Calculated properties

## CCaO<sub>3</sub>-IIIb (100) surface (P-1), slab thickness = 8.7 Å
LDA results
remark: doubtful: it includes the strain energy of another functional's geometry
surface energy: 0.56 J/m²
measured: CCaO3 (R-3c): surface energy = 0.23 J/m² (single crystal, 298 K)

## Mg3In2Ga (Cmmm), (010) surface, 13.6 Å film
HSEsol results
remark: doubtful: it includes the strain energy of another functional's geometry
surface energy: 0.73 J/m²

## PtCu2Al (F-43m), (110) surface, 4.2 Å film
HSE06 results
remark: doubtful: it includes the strain energy of another functional's geometry
surface energy: 1.44 J/m²

## C<sub>2</sub>Hf<sub>4</sub>N<sub>3</sub>Zr (100) surface (C2/m), slab thickness = 9.3 Å
r2SCAN results
surface energy: 2.92 J/m²

## AsLaNiRhSn (100) surface (P4/nmm), slab thickness = 8.6 Å
r2SCAN+rVV10 results
surface energy: 1.24 J/m²

## AlPd<sub>2</sub> (001) surface (Pnma), slab thickness = 7.8 Å
r2SCAN results
surface energy: 1.77 J/m²

## NiPS (110) surface (Pca2<sub>1</sub>), slab thickness = 7.7 Å
HSE12s results
remark: doubtful: it includes the strain energy of another functional's geometry
surface energy: 0.63 J/m²

## rutile O<sub>2</sub>Pb (001) surface, slab thickness = 5.1 Å
MACE-MPA-0 (machine-learned potential) results
surface energy: 1.24 J/m²

## Ba2CaCu2ZnO6 (P4/mmm), (101) surface, 11.0 Å film
r2SCAN results
surface energy: 0.78 J/m²

## Ge<sub>4</sub>Pd<sub>3</sub> (11-20) surface (R-3m), slab thickness = 9.8 Å
HSE06 results
remark: doubtful: it includes the strain energy of another functional's geometry
surface energy: 0.92 J/m²

## Ga<sub>3</sub>In<sub>2</sub>P<sub>2</sub>Sb<sub>3</sub> (010) surface (Cm), slab thickness = 4.2 Å
PBEsol+D3(BJ) results
remark: doubtful: it includes the strain energy of another functional's geometry
surface energy: 0.69 J/m²

## K2AgAuTe2 (P-6m2), (11-20) surface, 7.0 Å film
MACE-MPA-0 (machine-learned potential) results
surface energy: 0.28 J/m²